We ran r2SCAN+U on dicalcium manganate (Ca2MnO4) (space group I4/mmm) and found that its Mn–O nearest-neighbor distance is 1.85 Å and its Ca–O nearest-neighbor distance is 2.27 Å. We ran r2SCAN+rVV10 on Tl3IrCl6 (space group P21/c) and found that its Ir–Cl nearest-neighbor distance is 2.35 Å and its Tl–Cl nearest-neighbor distance is 3.06 Å. When LiNbO3 (space group Pbcm) is calculated with r²SCAN, the Nb–O nearest-neighbor distance is 1.88 Å and the Li–O nearest-neighbor distance is 1.93 Å. When Sr2Au3Al4Si (space group P-4m2) is calculated with r²SCAN, the Au–Al nearest-neighbor distance is 2.56 Å, the Al–Si nearest-neighbor distance is 2.62 Å and the Sr–Al nearest-neighbor distance is 3.37 Å. We ran r²SCAN on Na2TlInS4 (space group P2/m) and found that its In–S nearest-neighbor distance is 2.65 Å, its Tl–S nearest-neighbor distance is 2.71 Å and its Na–S nearest-neighbor distance is 2.86 Å. We ran r²SCAN on C4Ta2TiV (space group P2/m) and found that its V–C nearest-neighbor distance is 2.16 Å, its Ti–C nearest-neighbor distance is 2.17 Å and its Ta–C nearest-neighbor distance is 2.19 Å. When BrF6Pu (space group C2/m) is calculated with r2SCAN+rVV10, the Br–F nearest-neighbor distance is 1.99 Å and the Pu–F nearest-neighbor distance is 2.00 Å. We ran r²SCAN on Li2Mg3Au2Cd (space group P-4m2) and found that its Mg–Au nearest-neighbor distance is 2.80 Å, its Li–Cd nearest-neighbor distance is 2.81 Å and its Li–Mg nearest-neighbor distance is 2.81 Å. We ran r²SCAN on Al2LaPtRh (space group P4/nmm) and found that its Rh–Al nearest-neighbor distance is 2.47 Å, its Pt–Al nearest-neighbor distance is 2.53 Å and its La–Rh nearest-neighbor distance is 3.25 Å. We ran r²SCAN on Cu4LaRh (space group Cmmm) and found that its d_NN(Cu–Cu) is 2.46 Å, its Rh–Cu nearest-neighbor distance is 2.61 Å and its La–Cu nearest-neighbor distance is 2.98 Å. When BiHf2Nb (space group P4/mmm) is calculated with r²SCAN, the Hf–Nb nearest-neighbor distance is 3.00 Å and the Hf–Bi nearest-neighbor distance is 3.09 Å. We ran r²SCAN on CaO9Sr3Ta2 (space group P21/c) and found that its Ta–O nearest-neighbor distance is 1.91 Å, its Ca–O nearest-neighbor distance is 2.26 Å and its Sr–O nearest-neighbor distance is 2.47 Å. We ran r2SCAN+rVV10 on tin selenide (SnSe) (space group R3m) and found that its Sn–Se nearest-neighbor distance is 2.90 Å. When Sc4CoRu2Sn (space group R-3m) is calculated with r²SCAN, the Sc–Co nearest-neighbor distance is 2.65 Å, the Sc–Ru nearest-neighbor distance is 2.73 Å and the Sc–Sn nearest-neighbor distance is 2.91 Å. We ran r²SCAN on Co2MnNiTe6 (space group R3) and found that its Co–Te nearest-neighbor distance is 2.58 Å, its Ni–Te nearest-neighbor distance is 2.58 Å and its Mn–Te nearest-neighbor distance is 2.72 Å. We ran r²SCAN on BiF6K3 (space group P21/c) and found that its Bi–F nearest-neighbor distance is 2.26 Å and its K–F nearest-neighbor distance is 2.56 Å.